At the r2SCAN+rVV10 level, the (11-21) surface of ReLa3O6Cl3 in P63/m shows a surface energy of 0.87 J/m². According to r2SCAN+rVV10, the (210) surface of Al9InMg5Te20 in I-4 has a surface energy of 0.57 J/m². According to r2SCAN meta-GGA, the (110) surface of SnInAgSe2S2 in Imma has a surface energy of 0.38 J/m². At the DFT (PBEsol) level, the (10-11) surface of Hf7N in P63/mmc shows a surface energy of 2.08 J/m². At the DFT (PBEsol) level, the (100) surface of Nb4N5 in I4/m shows a surface energy of 1.85 J/m². According to r2SCAN meta-GGA, the (20-1) surface of SnCs2Se3 in C2/m has a surface energy of 0.16 J/m². According to r2SCAN meta-GGA, the (100) surface of Lu2O5C in Cmcm has a surface energy of 0.79 J/m². According to r2SCAN meta-GGA, the (10-14) surface of BaThP2 in R-3m has a surface energy of 0.59 J/m². According to r2SCAN meta-GGA, the (0001) surface of PaSc2CsS4 in P-6m2 has a surface energy of 0.36 J/m². According to r2SCAN meta-GGA, the (101) surface of PdMg2O4 in Imma has a surface energy of 1.60 J/m². At the r2SCAN meta-GGA level, the (10-11) surface of ErCsS2 in R-3m shows a surface energy of 0.46 J/m². At the r2SCAN meta-GGA level, the (20-21) surface of ZrCa26C27Se9 in P-6m2 (remark: perhaps lowered by a distortion) shows a surface energy of 0.87 J/m². According to r2SCAN+D4, the (001) surface of GeSiSe3 in C2/m has a surface energy of 0.12 J/m². According to r2SCAN meta-GGA, the (110) surface of Nb2BiSbO8 in P21 has a surface energy of 0.84 J/m². At the r2SCAN meta-GGA level, the (100) surface of ScYO3 in Pnma shows a surface energy of 1.43 J/m². At the r2SCAN meta-GGA level, the (10-14) surface of Al3CuLu2 in R-3m shows a surface energy of 1.56 J/m².